| Formula | Case | Method | Remark | Result |
|---|---|---|---|---|
| a-InZnO (In:Zn = 2:1) | In atom (bonded to 5 O; to 6 O without the defect; 2.39 Å from the defect) at an O vacancy (charge 0; the missing O was bonded to 3 In and 1 Zn; nearest metals In at 1.2 Å, In at 2.2 Å, In at 2.4 Å, Zn at 2.6 Å and In at 3.6 Å) | r2SCAN | such values missed their lab check, which had only other elements; a learned potential made the glass; it may ionize in a larger cell | QCC C_Q for In-115 261 MHz; quadrupolar asymmetry parameter η_Q 0.81 |
| glassy In2O3 | In atom (bonded to 6 O at 2.13 to 2.29 Å), defect-free, quenched sample 7 | r2SCAN with semicore states | such values missed their lab check, which had only other elements; a learned potential made the glass | QCC C_Q for In-115 186 MHz |